Simulation summary

La6SiPb2 [Amm2] by vdW-DF3-opt2 (remark: doubtful: it includes the strain energy of another functional's geometry) -> formation energy from the elements -0.51 eV per atom
Ca2AgSbS4 [Imma, No. 74], Imma order with 62% unlike pairs by PBEsol -> formation energy from the elements -1.13 eV per atom